{"formula": "trigonal Ti₅Mo₄", "sg": "P-3m1", "xc": "HSE06", "volume [Å³ per atom]": 16.0}